First-principles data

With HSE06+D3(BJ), we obtain for Zn substituting for Al in Mg2Al2Se5 (P-3m1) (1 in 8) (remark: doubtful: it includes the strain energy of another functional's geometry) a substitution energy E_sub of 1.5 eV.
Calculations on the Se_P defect (next to 2 Al and 2 In) in Al₂In₄N₃P₃ (Cm) (1/9 substitution) with DFT (LDA) (remark: doubtful: it includes the strain energy of another functional's geometry) yield a substitution energy E_sub of -0.7 eV.
With DFT-HSE06, we obtain for the Bi_Zr defect in Ba₂O₆TiZr (P4mm) (1/4 substitution) (remark: doubtful: it includes the strain energy of another functional's geometry) a substitution energy E_sub of 9.2 eV.
With DFT-PBEsol, we obtain for the S_F defect (site 1 of 3) in BF₅Ni (C2/c) (1/20 substitution) (remark: not the ground state) a substitution energy E_sub of 3.7 eV.
Calculations on the Hg_In defect (12-fold site) in In₅LaMn (P4/mmm) (1/20 substitution) with BEEF-vdW (remark: doubtful: it includes the strain energy of another functional's geometry) yield a substitution energy E_sub of 0.2 eV.
With DFT-PBEsol, we obtain for the Co_Rh defect in fcc rhodium (1/27 substitution) a substitution energy E_sub of 0.3 eV.
With DFT-HSE06, we obtain for the Sb_Mo defect (site 2 of 2) in beta-magnesium molybdate (1/4 substitution) (remark: doubtful: it includes the strain energy of another functional's geometry) a substitution energy E_sub of 6.3 eV.
Calculations on As substituting for Se (next to 1 Ca, 4 Mg and 1 Mn) in CaMg2MnSe4 (Fmmm) (1 in 16) with PET-OMat-S (machine-learned potential) yield a substitution energy E_sub of 1.6 eV.
Calculations on the Mo_Ta defect in Ge₂O₈ScTa (I4̄) (1/4 substitution) with DFT-r2SCAN yield a substitution energy E_sub of 4.4 eV.
Calculations on Ag substituting for In in rock-salt InAs (Fm-3m) (1 in 16) with MACE-MPA-0 (machine-learned potential) (remark: doubtful) yield a substitution energy E_sub of 0.7 eV.
Calculations on Pd substituting for Ni in Ti2NiAu (P4mm) (1 in 8) with DFT-r2SCAN yield a substitution energy E_sub of -0.5 eV.
Calculations on Al substituting for Sn (5-fold site) in Ba2Pd4AuSn3 (C222) (1 in 9) with PET-OMat-S (machine-learned potential) yield a substitution energy E_sub of -0.1 eV.
With r2SCAN+rVV10+SOC, we obtain for the Sn_Al defect (site 3 of 4) in Al₈Hf₃Sc (P3m1) (1/24 substitution) (remark: doubtful: it includes the strain energy of another functional's geometry) a substitution energy E_sub of 0.9 eV.
With DFT-r2SCAN, we obtain for the Mo_Bi defect (next to 4 Se and 2 Te) in Bi₃Se₃Te (P2₁/m) (1/12 substitution) (remark: doubtful) a substitution energy E_sub of 1.0 eV.
With DFT-r2SCAN, we obtain for the Co_Cu defect in CuGaN₂Ti₄ (P6̄m2) (1/4 substitution) a substitution energy E_sub of 0.3 eV.
With DFT-HSE06, we obtain for the Zn_Cu defect in CuAlSe₂ (copper aluminum diselenide) (P4₂/m) (1/8 substitution) (remark: doubtful: the cell's symmetry or starting geometry may have kept it from a lower structure) a substitution energy E_sub of 1.2 eV.
With DFT-HSE06, we obtain for P substituting for As in Ag2AlAsS4 (P1) (1 in 4) (remark: doubtful: it includes the strain energy of another functional's geometry) a substitution energy E_sub of 0.0 eV.
Calculations on the Ta_Nb defect in Al₂Co₄NbTi (P4̄m2) (1/4 substitution) with DFT-HSE06 yield a substitution energy E_sub of -0.2 eV.
With r2SCAN+D3(BJ), we obtain for the Sn_Sb defect (site 2 of 2) in ordered ScAs₀.₂₅Sb₀.₇₅ (Cmmm) (1/12 substitution) (remark: doubtful: it includes the strain energy of another functional's geometry) a substitution energy E_sub of 1.3 eV.
With SOGGA, we obtain for the Pb_Al defect (next to 4 P) in Al₄NP₃ (Amm2) (1/24 substitution) (remark: doubtful: it includes the strain energy of another functional's geometry) a substitution energy E_sub of 2.2 eV.
Calculations on Cs substituting for Rb in Rb2MnBr4 (I4/mmm) (1 in 8) with DFT-PBEsol yield a substitution energy E_sub of -0.2 eV.
Calculations on the P_O defect (next to 2 Ti and 1 V) in O₈Ti₂VW (Cmmm) (1/16 substitution) with DFT-r2SCAN (remark: not the ground state) yield a substitution energy E_sub of 6.7 eV.
With SevenNet-0 (machine-learned potential), we obtain for the Cl_O defect (next to 2 Cu) in Sr₂CuO₃ (distrontium cuprate) (Immm) (1/15 substitution) a substitution energy E_sub of 1.8 eV.
With DFT-r2SCAN, we obtain for the Cl_I defect in a sheet of I₂S₂Zr (1/12 substitution) a substitution energy E_sub of -1.0 eV.